First-principles data

Formula  Space group  Theory  Remark  Formation enthalpy [eV/atom]
ordered Hf0.5Zr0.5Se2  C2/m  DFT (LDA)  doubtful: it includes the strain energy of another functional's geometry  -1.32
HfSnS3Se  Cm  rVV10  doubtful: it relaxed to a cell whose proportions differ from the given one's by over 8%  -1.03
Zn3InAlSe3S3  P1  r²SCAN+D4  doubtful: it includes the strain energy of another functional's geometry  -0.93
ordered ZrS1.25Se0.75  Pm  optB88-vdW  doubtful: it includes the strain energy of another functional's geometry  -1.73
Ba3Sr  P-6m2  hybrid DFT (HSE06)  -  0.02
Sn2Si3  Cm  vdW-DF2  -  0.17
VCr2W3Pt6  C2/m  PET-OMat-S (machine-learned potential)  -  -0.23
CaLaIrCu  Amm2  hybrid DFT (HSE06)  -  -0.43
CaAgTeI  R-3m  vdW-DF3-opt1  -  -1.17
W5Al  P4/mmm  DFT (r2SCAN)  -  0.09
ordered WTe0.25Se1.75  Cm  rVV10  -  -0.39
Cs2LiGaF6  Fm-3m  DFT (LDA)  doubtful: it includes the strain energy of another functional's geometry  -3.04